compound  space group  theory  remark  result
Fe2ScMoO6  R3  r²SCAN+U  -  largest atomic moment 3.94 μB; magnetisation 0.00 T; lead of parallel spins over the best other order -163 meV per magnetic atom
Fe32O35  P1  r²SCAN+U  -  largest atomic moment 3.90 μB; magnetisation 0.00 T; lead of parallel spins over the best other order -61 meV per magnetic atom
MnFe6In4TiO18  P2_12_12  r²SCAN+U  -  largest atomic moment 4.24 μB; magnetisation 0.00 T; lead of parallel spins over the best other order -187 meV per magnetic atom
BaCuFeF6  P2_1/c  r²SCAN+U  the magnetic order is undecided  largest atomic moment 3.75 μB; magnetisation 0.46 T; size of the spin polarisation at Fermi level 100 %; lead of parallel spins over the best other order 0.0 meV per magnetic atom
SrHf2CoP4  P-6m2  r2SCAN meta-GGA  -  largest atomic moment 1.40 μB; magnetisation 0.00 T; size of the spin polarisation at Fermi level 0.00 %; lead of parallel spins over the best other order -5 meV per magnetic atom
NbV3Cr4Al4  P4mm  r2SCAN meta-GGA  -  largest atomic moment 2.15 μB; magnetisation 0.00 T; size of the spin polarisation at Fermi level 0.00 %
CoInSn2  P4/nmm  r2SCAN meta-GGA  the magnetic order is undecided  largest atomic moment 0.44 μB; magnetisation 0.00 T; size of the spin polarisation at Fermi level 0.00 %; lead of parallel spins over the best other order -2 meV per magnetic atom
SrCuZnF7  P2_1/m  r2SCAN meta-GGA  -  largest atomic moment 1.20 μB; magnetisation 0.00 T; lead of parallel spins over the best other order -5 meV per magnetic atom
MnCoAs  P4/nmm  r2SCAN meta-GGA  -  largest atomic moment 3.75 μB; magnetisation 0.00 T; size of the spin polarisation at Fermi level 0.00 %; lead of parallel spins over the best other order -76 meV per magnetic atom
MgV4O5  I4/m  r²SCAN+U  -  largest atomic moment 2.18 μB; magnetisation 0.00 T; lead of parallel spins over the best other order -296 meV per magnetic atom
Ti4Si  R-3m  r2SCAN meta-GGA  -  largest atomic moment 0.93 μB; magnetisation 0.00 T; size of the spin polarisation at Fermi level 0.00 %; lead of parallel spins over the best other order -17 meV per magnetic atom
SrV2O5  C2/c  r²SCAN+U  -  largest atomic moment 1.46 μB; magnetisation 0.00 T; lead of parallel spins over the best other order -2 meV per magnetic atom
Rh2WO7  P2_1  r²SCAN+rVV10  the magnetic order is undecided  largest atomic moment 0.38 μB; magnetisation 0.18 T; size of the spin polarisation at Fermi level 12 %; lead of parallel spins over the best other order 0.0 meV per magnetic atom
Cd3NiCr8S16  P6_3mc  r2SCAN meta-GGA  the magnetic order is undecided  largest atomic moment 2.80 μB
Rb4Fe3GaO8  Cc  r²SCAN+U  -  largest atomic moment 3.71 μB; magnetisation 0.00 T; lead of parallel spins over the best other order -147 meV per magnetic atom
SrNbWO6  Pmn2_1  r2SCAN meta-GGA  the magnetic order is undecided  largest atomic moment 0.14 μB; magnetisation 0.03 T; size of the spin polarisation at Fermi level 16 %